According to transition-state theory on r2SCAN+rVV10 (no better than guessing on published processes), the initial uptake of bis(ethylcyclopentadienyl)ruthenium after the inhibitor benzenethiol (100 Pa; a layer with a one-molecule gap in each cell wherever it stays) on adsorbate-free Ru(0001) against model SiOCH (methylated a-SiO₂, 2.8 Si-bound CH₃ and 1.4 OH per square nanometre) (precursor at 10 Pa) (remark: this method missed its lab check on sticking probabilities; first steps on ideal surfaces, not a film's selectivity; one patch of a glass that a learned potential made; the limits are for a further step that takes 1 s or no time; the slab may have a lower form; this approach missed its lab check on selectivity; uptake on Ru(0001) may be too high; uptake on SiOCH may be too high) has a lower limit of log10 of the uptake-rate ratio Ru(0001)/SiOCH at 150 °C of 18.8 and an upper bound for the uptake rate on Ru(0001) relative to that on SiOCH, as log10, at 150 °C of 22.8.